Compound  Space group  Case  Theory  Remark  Relative enthalpy ΔH vs. the Fm3̄m polymorph [meV per atom]
Pb₂ZrSnO₆  R3m  at 7.5 GPa  TPSS  doubtful: it includes the strain energy of another functional's geometry  -20.58